DFT results

C [I4_1/amd, No. 141] (-1% biaxial strain in the (001) plane) was studied in SCAN, where its calculated max. energy gap near E_F equals 4.420 eV and its calculated highest occupied to lowest unoccupied eigenvalue gap equals 4.420 eV. In experiments on unstrained C (phase not stated), the band gap is 5.47 eV (indirect).

Within rSCAN, a sheet of GeC [P-6m2] (1 layer) is found to have a calculated band gap E_g of 2.31 eV.

A neutral scandium-on-aluminum antisite defect in ScAlO3 [R32, No. 155] (40-atom cell, chemical potentials of the pure elements) was studied in r2SCAN meta-GGA, where its defect formation energy equals -1.22 eV.

Within DFT-LDA, a 2D slab of TiSnS3Se [Pm, No. 6] (layer count 1) is found to have a density of states within about 0.2 eV of the Fermi energy of 0.199 states/eV per atom.